DFT results

When a substitutional lead impurity at the tin site (Pb_Sn) (site 1 of 2) in Br6LiNaSn2 (space group #146) (1 out of 6) is calculated with r²SCAN, the unit cell dimension a is 7.464 Å, the cell length c is 19.82 Å, the average distance from the dopant site to its 6 nearest neighbors is 3.082 Å and the relative change in mean atomic volume is -1.839 %.

We ran r²SCAN on a substitutional selenium impurity at the silver site (Se_Ag) (site 1 of 2) in Ag3PS4 (silver tetrathiophosphate) (space group #31) (1 out of 12) and found that its unit cell dimension a is 7.946 Å, its unit cell dimension b is 6.775 Å, its cell length c is 6.456 Å, its average distance from the dopant site to its 4 nearest neighbors is 2.749 Å and its relative change in mean atomic volume is 1.113 %.

When P substituting for Te (site 4 of 4) in WMo3S4Te4 (space group Cm) (1 in 16) is calculated with r2SCAN+D3(BJ), the unit cell dimension a is 27.16 Å, the unit cell dimension b is 3.348 Å, the cell length c is 5.780 Å, the average distance from the dopant site to its 3 nearest neighbors is 2.425 Å and the relative change in mean atomic volume is -1.379 %.

We ran HSE06 on a substitutional cadmium impurity at the magnesium site (Cd_Mg) in F6Mg2Sr (space group #162) (1 out of 6) and found that its unit cell dimension a is 5.351 Å, its cell length c is 5.183 Å, its average distance from the dopant site to its 6 nearest neighbors is 2.219 Å and its relative change in mean atomic volume is 3.701 %.